1. gas-phase dissociative ionization e⁻ + SiCl2(OEt) → SiCl(OEt) + Cl⁺ + 2 e⁻: PBE0-D3(BJ)//ωB97X-D3(BJ) (remark: not checked against measurements) 0 K thermochemical limit for the reaction 15.83 eV
2. the gas-phase dissociative electron attachment e⁻ + GeH3F → GeH3 + F⁻: CCSD(T)//ωB97X-D3(BJ) (remark: not checked against measurements) 0 K thermochemical limit for the reaction 2.04 eV
3. the gas-phase dissociative electron attachment e⁻ + RhCl2(OH) → RhCl(OH) + Cl⁻: ωB97M-V//ωB97X-D3(BJ) (remark: not checked against measurements; a ground state's spin is unsure) 0 K thermochemical limit for the reaction -1.34 eV
4. dissociative attachment process e + WHF3 → F⁻ + WHF2 in the gas phase: PBE0-D3(BJ)//ωB97X-D3(BJ) (remark: not checked against measurements; a ground state's spin is unsure) 0 K thermochemical limit for the reaction 2.23 eV
5. gas-phase dissociative attachment (e + GeH(CF3) → CF3⁻ + GeH): r2SCAN-D4//ωB97X-D3(BJ) (remark: not checked against measurements) 0 K thermochemical limit for the reaction 1.00 eV
6. appearance of Cl⁺ from gaseous SiCl3(NiPr2) under electron impact (co-products: SiCl2(NiPr2) + 2 e⁻): ωB97M-V//ωB97X-D3(BJ) (remark: not checked against measurements) 0 K thermochemical limit for the reaction 17.84 eV
7. reaction IrI(CO)3(g) + e⁻ → IrI(CO)2(g) + CO⁺(g) + 2e⁻: PBE0-D3(BJ)//ωB97X-D3(BJ) (remark: not checked against measurements) 0 K thermochemical limit for the reaction 15.69 eV
8. gas-phase ion-pair dissociation e⁻ + Ga(O)H → GaH⁺ + O⁻ + e⁻: CCSD(T)//ωB97X-D3(BJ) (remark: not checked against measurements) 0 K thermochemical limit for the reaction 11.52 eV
9. the gas-phase dissociative ionization e⁻ + SiH2FI → SiH2F + I⁺ + 2 e⁻: ωB97M-V//ωB97X-D3(BJ) (remark: not checked against measurements) 0 K thermochemical limit for the reaction 13.59 eV
10. gas-phase dissociative ionization e⁻ + InMe2(iPr) → InMe(iPr)⁺ + CH3 + 2 e⁻: ωB97M-V//ωB97X-D3(BJ) (remark: not checked against measurements) 0 K thermochemical limit for the reaction 8.40 eV
11. gas-phase dissociative ionization e⁻ + SiH2(NMe2)2 → SiH2(NMe2)⁺ + NMe2 + 2 e⁻: CCSD(T)//ωB97X-D3(BJ) (remark: not checked against measurements) 0 K thermochemical limit for the reaction 10.24 eV
12. gas-phase dissociative ionization e⁻ + ZrEtCl2 → ZrEtCl⁺ + Cl + 2 e⁻: B2GP-PLYP-D3(BJ)//ωB97X-D3(BJ) (remark: not checked against measurements) 0 K thermochemical limit for the reaction 11.71 eV
13. gas-phase ion-pair dissociation e⁻ + TeHCl → TeCl⁺ + H⁻ + e⁻: CCSD(T)//ωB97X-D3(BJ) (remark: not checked against measurements) 0 K thermochemical limit for the reaction 10.70 eV
14. gas-phase dissociative ionization e⁻ + AlMe(OSiH3) → Al(OSiH3) + CH3⁺ + 2 e⁻: PBE0-D3(BJ)//ωB97X-D3(BJ) (remark: not checked against measurements) 0 K thermochemical limit for the reaction 11.47 eV
15. gas-phase dissociative electron attachment e⁻ + Ge(OH)(OtBu) → Ge(OH)⁻ + OtBu: B2GP-PLYP-D3(BJ)//ωB97X-D3(BJ) (remark: not checked against measurements) 0 K thermochemical limit for the reaction 3.59 eV
16. gas-phase dissociative electron attachment e⁻ + YMe2(OH) → YMe2 + OH⁻: CCSD(T)//ωB97X-D3(BJ) (remark: not checked against measurements) 0 K thermochemical limit for the reaction 3.75 eV
17. gas-phase dissociative electron attachment e⁻ + Hf(vinyl)4 → Hf(vinyl)3⁻ + C2H3: B2GP-PLYP-D3(BJ)//ωB97X-D3(BJ) (remark: not checked against measurements) 0 K thermochemical limit for the reaction 3.38 eV
18. gas-phase dissociative electron attachment e⁻ + PhNHMe → Ph⁻ + NHMe, parent molecule: N-methylaniline: CCSD(T)//ωB97X-D3(BJ) (remark: not checked against measurements) 0 K thermochemical limit for the reaction 3.15 eV
19. gas-phase dissociative electron attachment e⁻ + SiMe2(OSiMe3) → SiMe(OSiMe3) + CH3⁻: CCSD(T)//ωB97X-D3(BJ) (remark: not checked against measurements) 0 K thermochemical limit for the reaction 2.22 eV
20. the gas-phase dissociative ionization e⁻ + Nb(O)H → NbO⁺ + H + 2 e⁻: B2GP-PLYP-D3(BJ)//ωB97X-D3(BJ) (remark: not checked against measurements) 0 K thermochemical limit for the reaction 9.77 eV
21. gas-phase ion-pair formation e⁻ + PH2(iPr) → PH(iPr)⁺ (rearranged) + H⁻ + e⁻: B2GP-PLYP-D3(BJ)//ωB97X-D3(BJ) (remark: not checked against measurements) 0 K thermochemical limit for the reaction 10.63 eV
22. gas-phase dissociative electron attachment e⁻ + RhCp(CO)(PMe3) → RhCp(PMe3)⁻ + CO: r2SCAN-D4//ωB97X-D3(BJ) (remark: not checked against measurements) 0 K thermochemical limit for the reaction 2.04 eV
23. gas-phase dissociative electron attachment e⁻ + MoCp(OMe) → MoCp⁻ + OCH3: B2GP-PLYP-D3(BJ)//ωB97X-D3(BJ) (remark: not checked against measurements) 0 K thermochemical limit for the reaction 4.18 eV
24. dissociative attachment process e + SiH2Br2 → Br⁻ + SiH2Br in the gas phase: r2SCAN-D4//ωB97X-D3(BJ) (remark: not checked against measurements) 0 K thermochemical limit for the reaction 0.52 eV